First-principles data

| formula | space group | case | method | remark | result |
|---|---|---|---|---|---|
| decomposition of surface-bound CH<sub>3</sub>C(CH)C(CH<sub>2</sub>)(CH<sub>3</sub>)O to surface-bound CH<sub>3</sub>C(C)C(CH<sub>2</sub>)(CH<sub>3</sub>)O and hydrogen adatom on Ru(0001) | - | - | rev-vdW-DF2 | not checked against measurements | surface reaction energy ΔE, each adsorbate in its own cell -0.55 eV |
| Al(CH<sub>3</sub>)<sub>2</sub>(ads) → Al(CH<sub>3</sub>)(ads) + CH<sub>3</sub>(ads) on Al<sub>3</sub>Ti(110) with Al termination | - | - | rev-vdW-DF2 | this method missed its lab check; no saddle, as the path falls straight to the products; the top lies below the separated reactants or products | top of the proposed energy profile, referenced to the adsorbed reactant 0.03 eV |
| clean (111) surface of rhodium | - | Cl atom (bonded to Mo) of intact adsorbed MoO2Cl2, surface coverage 1.01 nm⁻² | r²SCAN on r²SCAN+rVV10 geometries | at best metastable, as a reacted form is lower | ground-state Bader charge of Cl -0.50 e |
| tungsten | No. 229 | pure shear stress on the (112) plane in the [11-1] direction | r2SCAN | - | d(W–W) (most elongated W–W bond, shear strain γ = 17.5%) 2.991 angstrom; d(W–W) (most elongated W–W bond, shear strain γ = 21%) 3.046 angstrom; d(W–W) (most elongated W–W bond, shear strain γ = 24.5%) 3.100 angstrom; d(W–W) (most elongated W–W bond, shear strain γ = 28%) 3.156 angstrom |
| amorphous hydrogenated silicon carbonitride (a-SiCN:H) containing 39 at.% hydrogen (Si<sub>36</sub>N<sub>22</sub>C<sub>28</sub>H<sub>54</sub> model) | - | reaction Si-C + H2O → Si-OH + H-C of one molecule with one Si-C bond, one bond chosen as representative, 1.9 Å long, coordination 1 N + 3 C at the attacked Si and 1 H + 3 Si at the leaving C, angles to the bond at that C 104°, 110°, 121° | rev-vdW-DF2 on r²SCAN+rVV10 geometries | not checked against measurements; the glass is a bond-switching model | relative energy ΔE of the reactant complex (free gas + empty glass = 0) 0.08 eV |
| gaseous Mo(CO)4(N2)⁻ | - | doublet, anion of: tetracarbonyl(dinitrogen)molybdenum | ωB97X-D3(BJ) | - | minimum Mo–C distance between central atom and ligand 1.927 angstrom; longest Mo–C distance from the central atom to a ligand 2.028 angstrom; distance from the molybdenum centre to a ligand nitrogen atom 2.118 angstrom; narrowest C–Mo–C angle 88 °; largest ∠C–Mo–C 170 °; smallest angle subtended at molybdenum by its carbon and nitrogen neighbours 91 ° |
| W at the Σ5 (310)[001] symmetric tilt grain boundary in fcc Cu | - | one solute atom per 0.81 nm² | RPBE | the same calculation in r2SCAN missed its lab check | E<sub>seg</sub> at the most favorable segregation site, relative to a substitutional site in bulk Cu (negative if bound) -0.45 eV |
| gas-phase reaction TaBr4 → TaBr3 + Br | - | - | a collision-limit estimate on CCSD(T)//PBE0-D3(BJ) | not checked against measurements; a ground state's spin is unsure | log10 of the upper limit to the high-pressure-limit rate constant (s⁻¹) at 200 °C -23.1; log10 of the upper limit to the high-pressure-limit rate constant (s⁻¹) at 300 °C -16.0; log10 of the upper limit to the high-pressure-limit rate constant (s⁻¹) at 400 °C -11.0 |
| aqueous-phase hydrolytic Si–F bond scission facilitated by HF in the Si(SiH<sub>3</sub>)<sub>3</sub>–F cluster representing a halogen-etched Si surface | - | 3 additional explicit H₂O, etchant at 1 mol L⁻¹, alternative pathway (direct, no adduct) rather than the lowest found | PBE0-D3(BJ)/SMD//B3LYP-D4 | this method missed its lab check | Gibbs energy of activation at 25 °C taken as the largest increase from the reactants or any preceding minimum 78.5 kJ mol⁻¹ |
| a-InGaZnO (In:Ga:Zn = 5:1:3) | - | In atom (bonded to 5 O; 3.04 Å from the defect) at an O vacancy holding two H (charge +2; as one H on metal and a hydroxyl; the missing O was bonded to 3 In and 1 Zn; nearest metals In at 2.1 Å, In at 2.1 Å, In at 2.6 Å, Zn at 2.7 Å and In at 3.6 Å) | r2SCAN | not checked against measurements; a learned potential made the glass; includes a lasting rearrangement of the glass; without the cell's charged background, about 0.2 eV higher per unit of positive charge; with the core hole its sign may differ | initial-state contribution to the In 1s binding energy shift from the average over In atoms in the defect-free film 0.28 eV; In 1s binding energy shift without final-state effects, relative to the same atom in the absence of the defect 0.07 eV |
| monoclinic hafnia | No. 14 | complex formed by a Si-for-Hf substitution and a C-for-O substitution (SiHf–CO), charge +1, spin 1/2, on the O site with 4 Hf at a mean 2.20 Å, about C1 symmetry, nucleus: C with 1 O at 1.44 Å, 1 Si at 1.85 Å and 2 Hf at 2.37 to 2.75 Å, part of the defect and with the most spin | r²SCAN on HSE06 geometries | this charge is never the stable one; in a test radical the isotropic part was over 25% off the all-electron value | ¹³C isotropic hyperfine parameter a<sub>iso</sub> 169 MHz; dipolar ¹³C hyperfine coupling constant T (A∥ = a<sub>iso</sub> + 2T) 71.2 MHz |
| Si(100)-(2×1) slab fully H-capped at the dimers, one H per dimer atom | - | etch step (*Si)2SiH2 + H(g) → (*Si)SiH3 + *Si• (H• breaking the Si-Si back bond; once the site has reacted with 1 H2), surface area of 1.18 nm² per cell | rev-vdW-DF2//r²SCAN+rVV10 | not checked against measurements | energy change from the separated reactants to the product -1.15 eV |
| a-InGaZnO (In:Ga:Zn = 1:3:2) | - | Ga atom (bonded to 4 O; 3.15 Å from the defect) at interstitial H (charge -1; as H on metal; nearest metals In at 1.8 Å, Zn at 2.2 Å, Zn at 2.9 Å, Zn at 2.9 Å and Ga at 3.1 Å) | HSE06 on r²SCAN geometries | such values missed their lab check; a learned potential made the glass; usually not the lowest form at this charge; includes a lasting rearrangement of the glass | C_Q (e²qQ/h) of ⁷¹Ga 18.0 MHz |
| amorphous WO3 with 4.1 OH per nm² (a model of tungsten's native oxide) | - | reaction O-H* + Ru(EtCp)2 → O-Ru(EtCp)* + EtCpH (Ru(EtCp)2 = bis(ethylcyclopentadienyl)ruthenium) at a full inhibitor layer of butylphosphonic acid (bound by BuPO3H2 + OH* → PC4H10O3* + H2O; 1.4 per nm²), 1.46 nm² cell, gas at 10 Pa | transition-state theory on optB88-vdW//r²SCAN+rVV10 | not checked against measurements; an upper limit; from a constrained structure, not a true saddle; one patch of a glass that a learned potential made; with estimated vibrations | log10 γ (γ = reaction probability per collision) at 250 °C -5.5 |
| amorphous Si3N4 with 4.3 NH2 and 4.3 NH per nm² | - | F atom (in F3Si; bonded to Si; one of 3 alike) of reacted SiF4 (split into F3Si (on N) and F (on Si)), coverage 0.86 per nm² | HSE06 ΔSCF on r²SCAN+rVV10 geometries | not checked against measurements; one small patch, and a learned potential made the glass; the surface is metastable, as it has a lower form; other products may be lower | F 1s core-level shift with respect to Si-bound F in gaseous SiF<sub>4</sub> -3.40 eV |
| gas-phase reaction Hf(SiH3)(NMe2)3 → Hf(NMe2)3 + SiH3 | - | - | a collision-limit estimate on PBE0-D3(BJ) | not checked against measurements | log10 of the upper limit to the high-pressure-limit rate constant (s⁻¹) at 200 °C -13.9; log10 of the upper limit to the high-pressure-limit rate constant (s⁻¹) at 300 °C -8.2; log10 of the upper limit to the high-pressure-limit rate constant (s⁻¹) at 400 °C -4.3 |